First-principles data

LaSi$_{2}$ in I4$_{1}$/amd, La-rich by 0.2 at.% by RPBE + dilute-defect thermodynamics (remark: the same calculation in r2SCAN missed its lab check on diffusion in compounds; a lower path may exist) => effective activation energy at 300 °C of diffusion by the La vacancy, formation plus migration (in the basal plane) 5.23 eV, effective activation energy at 300 °C of diffusion by the divacancy, formation plus migration (in the basal plane) 3.88 eV, effective activation energy at 300 °C of diffusion by the La interstitial, formation plus migration (in the basal plane) 6.13 eV, effective activation energy at 300 °C of diffusion by the Si interstitial, formation plus migration (in the basal plane) 3.65 eV